Formula  Space group  System  Theory  Elastic stiffness c44 [GPa]  Isotropic Poisson ratio (VRH)  Longitudinal wave velocity of the polycrystalline aggregate [km/s]  Transverse acoustic velocity vT in polycrystalline form [km/s]  Debye temperature ΘD from the average sound velocity [K]
PdTa2Sb3  P-4m2, tetragonal  constrained to the Hf2PdSb3 lattice  PET-OMat-S (machine-learned potential)  45.51  0.281  3.710  2.048  241.2
PdZr6Se2  P-62m, hexagonal  -  PET-OMat-S (machine-learned potential)  58.68  0.302  4.934  2.627  320.5
SrBa2Br6  P-62m, hexagonal  -  SevenNet-l3i5 (machine-learned potential)  13.58  0.334  3.095  1.546  159.9
NiPtZr2Ge2  R3m, rhombohedral  -  MACE-MPA-0 (machine-learned potential)  59.50  0.331  5.284  2.654  335.0
calcium thiogallate  I4/m, tetragonal  -  PET-MAD-S 1.6 (machine-learned potential)  14.77  0.222  4.258  2.546  291.8
Zr6NbSc  P-6m2, hexagonal  -  PET-OMat-S (machine-learned potential)  28.68  0.335  4.686  2.335  275.6
Al3Cu5  P3m1, trigonal  -  PBEsol  45.91  0.351  5.322  2.550  364.1
SnCsSbBr6  P312, trigonal  -  PET-OMat-S (machine-learned potential)  3.64  0.356  1.914  0.904  85.01